formula & symmetry & theory & V/N [Å^3/atom] \\
\hline
Mg2ZnSSe2 & Imm2, No. 44 & TPSSh & 24 \\
LiHfIrSn & F-43m, No. 216 & LDA & 16 \\
Zn3SSe2 & Cc, No. 9 & GGA-PBEsol & 21 \\
Ga4AlAs3N2 & C2, No. 5 & GGA-PBEsol & 17 \\